DFT results

With HSEsol, we obtain for C6N6O3 (No. 14) a computed band-gap energy of 5.0 eV.
With GW (G₀W₀@PBE), we obtain for Sn2HfSSe5 (No. 156) a computed band-gap energy of 1.2 eV.